{"compound": "a free-standing (100) film of 6 cation layers cut from polar orthorhombic (Pca21) ZrO2", "system": "polar axis c, 1×2 cell, bare, doped with 1 Sn for Zr per 51 Å² cell, dopants in the outermost cation layer", "method": "r²SCAN+rVV10", "remark": "not checked against measurements; the doped film is only metastable", "solution energy (taking up rutile SnO2 and giving off monoclinic ZrO2) [eV per Sn]": -0.020, "change on doping in the vacuum-level step (face near the dopants minus far face) [eV]": -0.10}